Simulation summary

beta-Si3N4 [P63/m], N on Si's site, charge +1, atom: Si with 4 N at 1.72 to 1.80 Å, 2.9 Å from the defect | PBEsol ΔSCF on r2SCAN geometries (remark: such values missed their lab check; the frozen core may make Si's shifts 10 to 20% too large) | core-level Si 2p binding-energy shift (relative to the perfect crystal): 0.69 eV
HF2⁻-induced splitting of SiH(GeH3)F-GeH3 (SiGe model cluster) at its Si–Ge bond under aqueous conditions, with 3 extra explicit water molecules and 1 M etchant, via an associative route | ωB97M-V/SMD//B3LYP-D4 (remark: this method missed its lab check) | Gibbs energy of the reactant complex relative to the separated reactants (25 °C): 19.7 kJ/mol | Gibbs energy of the first intermediate relative to the separated reactants (adduct, 25 °C): 13.6 kJ/mol | Gibbs energy of the second intermediate relative to the separated reactants (with the bond broken and a new group on the center, 25 °C): 39.0 kJ/mol | Gibbs energy of the third transition state relative to the separated reactants (Si-F forms and H transfer, 25 °C): 40.9 kJ/mol | Gibbs energy of the third intermediate relative to the separated reactants (with the bond broken and a new group on the center, 25 °C): 29.8 kJ/mol | Gibbs energy of the fourth transition state relative to the separated reactants (2 H transfers, 25 °C): 30.7 kJ/mol
gas-phase dissociative ionization e⁻ + BMe2(CH2tBu) → BMe(CH2tBu)⁺ + CH3 + 2 e⁻ | B2GP-PLYP-D3(BJ)//ωB97X-D3(BJ) (remark: not checked against measurements) | thermochemical threshold energy at 0 K: 9.93 eV
underdense amorphous InGaZnO4 of density 5.53 g/cm³, Zn atom (bonded to 4 O; 3.58 Å from the defect) (the lower in shift of 2 such) at interstitial H (charge +1; as a hydroxyl; nearest metals Ga at 2.3 Å, Zn at 2.6 Å, Zn at 2.9 Å, Zn at 3.6 Å and Zn at 3.6 Å) | r2SCAN (remark: not checked against measurements; a learned potential made the glass; includes a lasting rearrangement of the glass; without the cell's charged background, about 0.2 eV higher per unit of positive charge; with the core hole its sign may differ) | initial-state Zn 1s binding-energy shift (relative to its element's mean in the defect-free film): -0.34 eV | initial-state Zn 1s binding-energy shift (relative to the same atom without the defect): 0.06 eV